Simulation summary

[hybrid DFT (HSE06)] Pd5Bi2 (P-1), neutral Pd vacancy (site 2 of 4), 28-atom cell, Bi-rich (remark: doubtful: it includes the strain energy of another functional's geometry): ΔEf = 0.07 eV
[DFT-PBEsol] cubic TiFeCoGa (F-43m, #216), neutral iron antisite on the cobalt site, 32-atom host supercell, chemical potentials taken from the elemental phases: ΔEf = 0.28 eV
[hybrid DFT (HSE06)] orthorhombic Pd₂Au₅Zn (Pbam, #55), neutral palladium vacancy defect, 32-atom host supercell, chemical potentials taken from the elemental phases (remark: doubtful: it includes the strain energy of another functional's geometry): ΔEf = 1.43 eV
[r2SCAN+rVV10] tetragonal NbWCr₂ (P4/mmm, #123), neutral chromium vacancy defect, 32-atom host supercell, chemical potentials taken from the elemental phases (remark: doubtful: it includes the strain energy of another functional's geometry): ΔEf = 2.58 eV